GdSbO2Br2 [P4mm] by r2SCAN+rVV10 shifted to the HSE06 gap → theoretical offset of the absorption onset above the band gap 0.84 eV, optical absorption edge at 10 μm⁻¹ (direct transitions only) 3.78 eV, direct-transition absorption coefficient α(589 nm) 0.00 per μm, ideal PCE at 0.5 μm absorber thickness (direct transitions only) 1.6 %
W2O13P3 [P21/c] by r2SCAN+U shifted to the HSE06 gap → theoretical offset of the absorption onset above the band gap 0.17 eV, optical absorption edge at 10 μm⁻¹ (direct transitions only) 3.59 eV, direct-transition absorption coefficient α(589 nm) 0.0057 per μm, ideal PCE at 0.5 μm absorber thickness (direct transitions only) 4.4 %
MnKBr5 [P-1] by r2SCAN+U+rVV10 shifted to the HSE06 gap → theoretical offset of the absorption onset above the band gap 0.17 eV, optical absorption edge at 10 μm⁻¹ (direct transitions only) 1.79 eV, direct-transition absorption coefficient α(589 nm) 21 per μm, ideal PCE at 0.5 μm absorber thickness (direct transitions only) 28.2 %
Bi2Mg2Sr [P-3m1] by r2SCAN shifted to the HSE06 gap + SOC → theoretical offset of the absorption onset above the band gap 0.28 eV, optical absorption edge at 10 μm⁻¹ (direct transitions only) 1.87 eV, direct-transition absorption coefficient α(589 nm) 21 per μm, ideal PCE at 0.5 μm absorber thickness (direct transitions only) 14.4 %